compound & symmetry & system & functional & remark & ΔBE(Ge 2p) vs. defect-free bulk [eV] & initial-state component of the germanium 2p XPS chemical shift, referenced to the defect-free host [eV] & final-state contribution to the Ge 2p core-level shift relative to the perfect crystal [eV] \\
\hline
diamond-cubic Ge & Fd-3m & interstitial C, at the measured lattice, charge 0, atom: Ge with 4 Ge at 2.47 to 2.56 Å, 3.9 Å from the defect & r2SCAN ΔSCF & such values missed their lab check; the ground state's spin is unsure; one k-point can split like atoms by about 0.3 eV & 0.02 & 0.06 & -0.04 \\